Q: What does DFT-PBEsol give for the (010) surface of Cu2InAlO4 in C2/m (6.1 Å film)?
A: The ionization energy is 4.74 eV.

Q: What does optB88-vdW give for the (11-20) surface of GeSi5 in P3m1 (3.9 Å film, hydrogen-capped)?
A: The ionization energy is 5.32 eV.

Task: estimate the HSE03 result for a (11-20)-oriented surface of ordered In₀.₂Al₀.₈P in R3m (7.8 Å thick).
Answer: ionization energy 6.00 eV

Q: What does DFT-r2SCAN give for a (11-20)-oriented surface of ordered Sn₀.₂₅Ge₀.₇₅ in R3m (4.2 Å film with H-terminated surfaces)?
A: The ionization energy is 5.12 eV.

Q: What does DFT-PBE give for the (10-10) surface of Cs2ClBr in R-3m (8.9 Å film)?
A: The ionization energy is 5.06 eV.

Q: What does DFT (LDA) give for a (10-10)-oriented surface of wurtzite AlAs in P6₃mc (3.4 Å thick)?
A: The ionization energy is 5.81 eV.
In experiments on AlAs (F-43m), the ionisation energy is 6 eV.

Task: estimate the HSE06@PBE result for a (001)-oriented surface of rock salt CsCl in Fm-3m (3.4 Å thick).
Answer: ionization energy 6.65 eV
When CsCl (Pm-3m) is measured, the ionisation energy is 7.71 eV (photoelectric threshold).

Task: estimate the DFT-HSE06 result for a (11-20)-oriented surface of ordered PbS₀.₅Se₀.₅ in R-3m (10.6 Å thick).
Answer: ionization energy 4.68 eV

Q: What does PW91 give for a sheet of GaS?
A: The ionization energy is 6.32 eV.

Task: estimate the DFT-PBE result for a (110)-oriented surface of PbTe in Fm-3m (4.5 Å thick).
Answer: ionization energy 4.58 eV
As measured, PbTe (Fm-3m) has an ionisation energy of 5 eV (sum of gap and electron affinity).

Q: What does PBE+D3(BJ) give for the (11-20) surface of Ga2AlPAs2 in P3m1 (4.0 Å film)?
A: The ionization energy is 5.41 eV.

Task: estimate the r2SCAN+D3(BJ) result for a (010)-oriented surface of monoclinic KO₃Cl in P2₁/m (16.8 Å thick).
Answer: ionization energy 7.00 eV